regular Si-Si bond with added 2 F near the interface of SiO2 on Si(001) (model 2), distance from interface 1 into the Si: 1.9 Å
functional: TASK
remark: one site in one model; one charge is only metastable; the defect moves or rebonds away from this site; the same calculation in HSE06 missed its lab check
trap energy ET − EV for the +1/0 transition, referenced to the Si valence band: -3.71 eV